Computed values

Task: estimate the r²SCAN+rVV10 result for a neutral C atom on Si's site in strained Si(001)-2x1:H (+1.5% in-plane, negative for compression) (periodic surface cell, 2.44 nm²) (remark: this method missed its lab check).
Answer: segregation energy from the ninth atomic layer to the top atomic layer (negative if favourable) -1.02 eV, segregation energy from the ninth atomic layer to the second atomic layer (negative if favourable) -0.45 eV, segregation energy from the ninth atomic layer to the third atomic layer (between the dimer rows) (negative if favourable) 0.50 eV, segregation energy from the ninth atomic layer to the third atomic layer (under a dimer row) (negative if favourable) -0.62 eV, segregation energy from the ninth atomic layer to the fourth atomic layer (between the dimer rows) (negative if favourable) 0.30 eV and segregation energy from the ninth atomic layer to the fourth atomic layer (under a dimer row) (negative if favourable) -0.45 eV

Task: estimate the HSE06-D3(BJ)//r²SCAN+rVV10 result for a neutral Ge atom on Si's site in (2×1) phase of H-covered Si(001) (periodic surface cell, 2.36 nm²) (remark: r2SCAN+rVV10 missed its lab check).
Answer: segregation energy from the ninth atomic layer to the top atomic layer (negative if favourable) 0.09 eV, segregation energy from the ninth atomic layer to the second atomic layer (negative if favourable) -0.02 eV, segregation energy from the ninth atomic layer to the third atomic layer (between the dimer rows) (negative if favourable) -0.04 eV, segregation energy from the ninth atomic layer to the third atomic layer (under a dimer row) (negative if favourable) 0.04 eV, segregation energy from the ninth atomic layer to the fourth atomic layer (between the dimer rows) (negative if favourable) -0.04 eV and segregation energy from the ninth atomic layer to the fourth atomic layer (under a dimer row) (negative if favourable) 0.04 eV

Task: estimate the rev-vdW-DF2//r²SCAN+rVV10 result for a neutral Sb atom on Si's site in clean strained-Si (001) surface (2×1, +1.5% in-plane strain) (periodic surface cell, 2.44 nm²) (remark: r2SCAN+rVV10 missed its lab check).
Answer: segregation energy from the ninth atomic layer to the top atomic layer (negative if favourable) -1.48 eV, segregation energy from the ninth atomic layer to the second atomic layer (negative if favourable) -0.46 eV, segregation energy from the ninth atomic layer to the third atomic layer (between the dimer rows) (negative if favourable) -0.35 eV, segregation energy from the ninth atomic layer to the third atomic layer (under a dimer row) (negative if favourable) -0.13 eV, segregation energy from the ninth atomic layer to the fourth atomic layer (between the dimer rows) (negative if favourable) -0.30 eV and segregation energy from the ninth atomic layer to the fourth atomic layer (under a dimer row) (negative if favourable) -0.22 eV

Q: What does RPBE//r²SCAN+rVV10 give for a neutral Sn atom on Si's site in H-covered Si(001)-2×1, strained by −3.0% in its plane (2.22 nm² cell) (remark: r2SCAN+rVV10 missed its lab check)?
A: The segregation energy from the ninth atomic layer to the top atomic layer (negative if favourable) is -0.30 eV, the segregation energy from the ninth atomic layer to the second atomic layer (negative if favourable) is -0.18 eV, the segregation energy from the ninth atomic layer to the third atomic layer (between the dimer rows) (negative if favourable) is -0.23 eV, the segregation energy from the ninth atomic layer to the third atomic layer (under a dimer row) (negative if favourable) is 0.00 eV, the segregation energy from the ninth atomic layer to the fourth atomic layer (between the dimer rows) (negative if favourable) is -0.22 eV and the segregation energy from the ninth atomic layer to the fourth atomic layer (under a dimer row) (negative if favourable) is 0.12 eV.